First-principles data

an extra O atom in amorphous Ta50Si20N30, mean over cells, no tunneling
functional: r²SCAN + harmonic transition-state theory
remark: not checked against measurements; the glass itself settled at a site, which makes this unsure; for H in metallic glasses such barriers are mostly above the measured ones; a learned potential made the glass; may be off by several orders of magnitude
decimal logarithm of diffusivity D in m²·s⁻¹ at T = 25 °C: -44.6
decimal logarithm of diffusivity D in m²·s⁻¹ at T = 100 °C: -37.0
decimal logarithm of diffusivity D in m²·s⁻¹ at T = 400 °C: -23.5

CuAl$_2$ (copper dialuminide) (space group I4/mcm), Ar$_\text{i}$ diffusion, fastest direction: [001]
functional: r²SCAN+rVV10 + harmonic transition-state theory on rescaled r²SCAN geometries and vibrations
remark: not checked against measurements; the small cell strains the interstitial, raising its energy; the small cell strains the saddle, raising its energy; one saddle of the network is mostly a move of host atoms, with an assumed prefactor; most of the impurity would be trapped at vacancies, so a measured diffusivity would be lower
base-10 logarithm of the diffusivity D (m²/s) at 100 °C: -10.6
base-10 logarithm of the diffusivity D (m²/s) at 400 °C: -9.1
base-10 logarithm of the diffusivity D (m²/s) at 800 °C: -8.4
effective activation energy of diffusivity, −k$_B$ d(ln D)/d(1/T), at 400 °C: 0.26 eV
log₁₀[D₀/(m² s⁻¹)] at 400 °C: -7.1

TiSi$_2$ (titanium disilicide) (space group Fddd), O$_\text{i}$ diffusion, slowest direction [010], axes chosen so that a < b < c
functional: r²SCAN + harmonic transition-state theory
remark: not checked against measurements; reaching this path from the most stable site may cost more
base-10 logarithm of the diffusivity D (m²/s) at 100 °C: -14.2
base-10 logarithm of the diffusivity D (m²/s) at 400 °C: -10.9
base-10 logarithm of the diffusivity D (m²/s) at 800 °C: -9.4
effective activation energy of diffusivity, −k$_B$ d(ln D)/d(1/T), at 400 °C: 0.55 eV
log₁₀[D₀/(m² s⁻¹)] at 400 °C: -6.9

added hydrogen atom in amorphous W$_2$N, averaged over cells, tunneling neglected
functional: PBEsol + harmonic transition-state theory on rescaled r²SCAN geometries and vibrations
remark: not checked against measurements; the glass itself settled at a site, which makes this unsure; for H in metallic glasses such barriers are mostly above the measured ones; a learned potential made the glass; may be off by several orders of magnitude
decimal logarithm of diffusivity D in m²·s⁻¹ at T = 25 °C: -23.4
decimal logarithm of diffusivity D in m²·s⁻¹ at T = 100 °C: -20.0
decimal logarithm of diffusivity D in m²·s⁻¹ at T = 400 °C: -13.9

an extra C atom in amorphous Ta2N, mean over cells, no tunneling
functional: r²SCAN + harmonic transition-state theory
remark: not checked against measurements; an unconverged hop may be higher; for H in metallic glasses such barriers are mostly above the measured ones; a learned potential made the glass; may be off by several orders of magnitude
decimal logarithm of diffusivity D in m²·s⁻¹ at T = 25 °C: -50.6
decimal logarithm of diffusivity D in m²·s⁻¹ at T = 100 °C: -41.8
decimal logarithm of diffusivity D in m²·s⁻¹ at T = 400 °C: -26.1

TaN (tantalum nitride) (space group P$\bar{6}$m2), C$_\text{i}$ diffusion, C on the N site with that atom kicked out in the ground state, along the fastest diffusion direction, in the (001) plane
functional: RPBE + harmonic transition-state theory on rescaled r²SCAN geometries and vibrations
remark: not checked against measurements; a lower path may have been missed; most of the impurity would be trapped at vacancies, so a measured diffusivity would be lower
base-10 logarithm of the diffusivity D (m²/s) at 100 °C: -39.7
base-10 logarithm of the diffusivity D (m²/s) at 400 °C: -25.0
base-10 logarithm of the diffusivity D (m²/s) at 800 °C: -18.1
effective activation energy of diffusivity, −k$_B$ d(ln D)/d(1/T), at 400 °C: 2.45 eV
log₁₀[D₀/(m² s⁻¹)] at 400 °C: -6.6

W (tungsten) (space group Im$\bar{3}$m), B$_\text{i}$ diffusion
functional: PBEsol + harmonic transition-state theory on rescaled r²SCAN geometries and vibrations
remark: the same calculation in r2SCAN missed its lab check on diffusivities
base-10 logarithm of the diffusivity D (m²/s) at 100 °C: -28.5
base-10 logarithm of the diffusivity D (m²/s) at 400 °C: -18.7
base-10 logarithm of the diffusivity D (m²/s) at 800 °C: -14.2
effective activation energy of diffusivity, −k$_B$ d(ln D)/d(1/T), at 400 °C: 1.63 eV
log₁₀[D₀/(m² s⁻¹)] at 400 °C: -6.5

Al$_3$Sc (scandium trialuminide) (space group Pm$\bar{3}$m), He$_\text{i}$ diffusion
functional: RPBE + harmonic transition-state theory on rescaled r²SCAN geometries and vibrations
remark: not checked against measurements; most of the impurity would be trapped at vacancies, so a measured diffusivity would be lower
base-10 logarithm of the diffusivity D (m²/s) at 100 °C: -18.4
base-10 logarithm of the diffusivity D (m²/s) at 400 °C: -12.6
base-10 logarithm of the diffusivity D (m²/s) at 800 °C: -9.9
effective activation energy of diffusivity, −k$_B$ d(ln D)/d(1/T), at 400 °C: 0.97 eV
log₁₀[D₀/(m² s⁻¹)] at 400 °C: -5.3